compound	symmetry	method	remark	mixing enthalpy with respect to R-3m Mn2AuC and R-3m Fe2AuC [meV per atom]
AuFeMnC	P2/m	DFT (LDA)	doubtful: it includes the strain energy of another functional's geometry	-9.565